{"compound": "CuAgAl2O4", "space_group": "P-6m2", "system": "m/n superlattice, m = 1, n = 1", "method": "r2SCAN", "calculated density [g/cm^3]": 5.746, "mean distance to the closest neighbouring atom [angstrom]": 1.918, "a-axis lattice constant [angstrom]": 2.863, "unit cell dimension c [angstrom]": 11.78, "mean nearest-neighbour (NN) distance of silver for a coordination number of 2 [angstrom]": 2.111, "mean nearest-neighbour (NN) distance of copper for a coordination number of 2 [angstrom]": 1.865}